crystal; symmetry; method; formation energy [eV per atom]
Zr2TiNbN4; P3m1; HSE06; -1.60
In4TeSe2S; Cm, no. 8; LDA; -0.47